We ran r2SCAN meta-GGA on a (1 0 0) slab of PbB<sub>2</sub>Se<sub>4</sub> (space group I422) (7.4 Å thick film) and found that its calculated min. direct gap is 1.969 eV.
When Zr4Zn2In5 (space group P2/m) is calculated with DFT-LDA, the electronic DOS in a window of about ±0.4 eV centered on the Fermi energy is 0.483 states/eV per atom.
We ran r2SCAN+SOC on SrMg2Y (space group P4/mmm) and found that its electronic DOS in a window of about ±0.4 eV centered on the Fermi energy is 0.872 states/eV per atom.
When a (0 1 0) slab of BiSrO<sub>2</sub>Br (space group P2<sub>1</sub>/m) (8.5 Å thick film) is calculated with PBEsol+D3(BJ) (remark: doubtful: it includes the strain energy of another functional's geometry), the surface formation energy is 0.8 J/m^2.
When the (001) surface of Ta3Al2C (space group P4132) (3.5 Å film) is calculated with HSE06 hybrid DFT, the calculated E<sub>gap</sub> is 0.0 eV.
We ran HISS on Si<sub>Ge</sub> in Lu<sub>2</sub>MgGe<sub>2</sub> (space group P4/mbm) (substituted fraction x = 1/12) and found that its electronic DOS in a window of about ±0.4 eV centered on the Fermi energy is 0.190 states/eV per atom.
When a neutral H interstitial in MgGeP2O8 (space group C2/m) (48-atom cell) is calculated with r2SCAN+D3(BJ) (remark: doubtful: the moment doesn't fit the electron count, so bands are partly filled on this k-mesh), the net spin magnetization integrated over the cell is 0.899 μ_B and the maximum local spin moment is 0.117 μ_B.
When the (010) surface of GeSi2O6 (space group C2/c) (11.1 Å film) is calculated with HSE06 hybrid DFT, the electron affinity is 3.0 eV.